First-principles data

- Ga2TeSe (space group P-6m2), Te(Se)⁰ defect, 32-atom cell: PBE+D3(BJ) average outward movement of the atoms coordinating the defect site 0.067 angstrom, largest displacement of a host atom 0.067 angstrom
- InGaMgO4 (space group R3m), V(Ga)⁰ defect, 28-atom cell: PBEsol average outward movement of the atoms coordinating the defect site 0.144 angstrom, largest displacement of a host atom 0.397 angstrom
- InAl3O6 (space group R3), V(Al)⁰ defect (site 1 of 3), 40-atom cell: PBEsol average outward movement of the atoms coordinating the defect site 0.200 angstrom, largest displacement of a host atom 0.417 angstrom
- PbSnTe2 (space group R-3m), Te(Pb)⁰ defect, 28-atom cell: PBEsol average outward movement of the atoms coordinating the defect site -0.081 angstrom, largest displacement of a host atom 0.125 angstrom